1. a-Al₂O₃ with OH coverage of 7.2 nm⁻², F atom (in C2F3O2; bonded to C; one of 3 alike) of reacted CF3COOH (split into C2F3O2 (on Al) and H (on O)), at a coverage of 0.90/nm²: r2SCAN on r2SCAN+rVV10 geometries (remark: one small patch, and a learned potential made the glass; the surface is metastable, as it has a lower form; other products may be lower) net Bader charge of the fluorine atom in the ground state -0.66 e, atoms-in-molecules (AIM) charge on F with the core vacancy present and its charge counted 0.08 e, number of electrons gained by the adsorbate on core-hole formation from Bader analysis, which overestimates the charge transfer 0.06
2. clean Mo(110), F atom (in F4W; bonded to W, and to Mo of the surface; one of 3 alike) of the adsorbed product of the step WF5* → WF4* + F* (earlier: WF6 dissociates at its bond to F), at a coverage of 0.89/nm²: r2SCAN on r2SCAN+rVV10 geometries (remark: the product may have lower forms) net Bader charge of the fluorine atom in the ground state -0.70 e, atoms-in-molecules (AIM) charge on F with the core vacancy present and its charge counted -0.04 e, number of electrons gained by the adsorbate on core-hole formation from Bader analysis, which overestimates the charge transfer 0.70, range of initial-state F 1s core-level shifts among like atoms (max − min) 0.32 eV
3. amorphous HfO2 with 6.7 OH per nm², F atom (bonded to Xe; accepting an H bond from O) of intact adsorbed XeF2, coverage 0.84 per nm²: r2SCAN on r2SCAN+rVV10 geometries (remark: one small patch, and a learned potential made the glass; at best metastable, as a reacted form is lower; less sure, as electrons probably drifted into a level that the hole pulls down) atoms-in-molecules (AIM) charge on F with the core vacancy present and its charge counted 0.01 e, number of electrons gained by the adsorbate on core-hole formation from Bader analysis, which overestimates the charge transfer 0.48
4. β-Si3N4(0001) with 6.0 NH2 and 6.0 NH per nm², F atom (bonded to Si; one of 2 alike) of intact adsorbed SiF2, coverage 0.67 per nm²: r2SCAN on r2SCAN+rVV10 geometries (remark: at best metastable, as a reacted form is lower) net Bader charge of the fluorine atom in the ground state -0.88 e, atoms-in-molecules (AIM) charge on F with the core vacancy present and its charge counted -0.05 e, number of electrons gained by the adsorbate on core-hole formation from Bader analysis, which overestimates the charge transfer 0.13, range of initial-state F 1s core-level shifts among like atoms (max − min) 0.17 eV
5. a-SiO₂ with OH coverage of 4.1 nm⁻², F atom (in a molecule with no bond to the surface; bonded to Cl) of intact adsorbed ClF3, at a coverage of 0.69/nm²: r2SCAN on r2SCAN+rVV10 geometries (remark: one small patch, and a learned potential made the glass; the surface is metastable, as it has a lower form; less sure, as electrons probably drifted into a level that the hole pulls down) atoms-in-molecules (AIM) charge on F with the core vacancy present and its charge counted 0.14 e, number of electrons gained by the adsorbate on core-hole formation from Bader analysis, which overestimates the charge transfer 0.34
6. clean NiSi(010) slab (Miller indices referred to the Pnma cell with b shortest), F atom (in F5W; bonded to W, and to Si of the surface) of reacted WF6 (split into F5W (on Si) and F (on Si)), at a coverage of 0.89/nm²: r2SCAN on r2SCAN+rVV10 geometries (remark: the thin slab distorts; the surface is metastable, as it has a lower form; other products may be lower) net Bader charge of the fluorine atom in the ground state -0.84 e, atoms-in-molecules (AIM) charge on F with the core vacancy present and its charge counted -0.10 e, number of electrons gained by the adsorbate on core-hole formation from Bader analysis, which overestimates the charge transfer 0.53
7. unpassivated silicon (100) in the p(2×2) tilted-dimer structure, F atom (in F3S; bonded to S; F-S 1.61 Å) of reacted SF6 (split into F3S (on Si) and 3 × F (on Si)), at a coverage of 0.85/nm²: r2SCAN on r2SCAN+rVV10 geometries (remark: other products may be lower) net Bader charge of the fluorine atom in the ground state -0.66 e
8. (2×2)-O_hcp/Ru(0001) at θ_O = 0.25, F atom (bonded to Ru of the surface; one of 2 alike) of reacted SF6 (split into F3S (with no bond to the surface) and 3 × F (on Ru)), at a coverage of 0.99/nm²: r2SCAN on r2SCAN+rVV10 geometries (remark: other products may be lower) net Bader charge of the fluorine atom in the ground state -0.65 e, atoms-in-molecules (AIM) charge on F with the core vacancy present and its charge counted -0.03 e, number of electrons gained by the adsorbate on core-hole formation from Bader analysis, which overestimates the charge transfer 0.38, range of initial-state F 1s core-level shifts among like atoms (max − min) 0.22 eV
9. bare W(110), F atom (bonded to 3 W of the surface; one of 2 alike) of reacted ClF3 (split into Cl (on W) and 3 × F (on W)), coverage 0.88 per nm²: r2SCAN on r2SCAN+rVV10 geometries (remark: other products may be lower) net Bader charge of the fluorine atom in the ground state -0.74 e, atoms-in-molecules (AIM) charge on F with the core vacancy present and its charge counted -0.08 e, number of electrons gained by the adsorbate on core-hole formation from Bader analysis, which overestimates the charge transfer 0.37, range of initial-state F 1s core-level shifts among like atoms (max − min) 0.17 eV
10. a-InGaZnO₄ with OH coverage of 6.9 nm⁻², F atom (in ClF; bonded to Cl; accepting an H bond from O) of reacted ClF3 (split into ClF2O (with O from the slab, on In) and F (on In)), at a coverage of 0.86/nm²: r2SCAN on r2SCAN+rVV10 geometries (remark: one small patch, and a learned potential made the glass; the surface is metastable, as it has a lower form; other products may be lower; less sure, as electrons probably drifted into a level that the hole pulls down) atoms-in-molecules (AIM) charge on F with the core vacancy present and its charge counted 0.06 e, number of electrons gained by the adsorbate on core-hole formation from Bader analysis, which overestimates the charge transfer 0.34
11. clean Ir(111), F atom (bonded to Ir of the surface; one of 2 alike) of reacted NF3 (split into FN (on Ir) and 2 × F (on Ir)), at a coverage of 0.98/nm²: r2SCAN on r2SCAN+rVV10 geometries (remark: other products may be lower) net Bader charge of the fluorine atom in the ground state -0.57 e, atoms-in-molecules (AIM) charge on F with the core vacancy present and its charge counted 0.01 e, number of electrons gained by the adsorbate on core-hole formation from Bader analysis, which overestimates the charge transfer 0.52
12. Cu (copper) (Fm3̄m), F interstitial at the (111) intrinsic stacking fault: DFT-r2SCAN Q_Bader(F), lowest-energy fault site -0.80 e, distance between fluorine and its closest atom at the energetically most favorable site in the fault 2.061 Å, net atomic charge of F from Bader analysis, far from the fault -0.76 e, F nearest-neighbour distance far from the fault plane 1.919 Å, relaxation volume at a bulk-like site far from the fault plane 16.4 Å³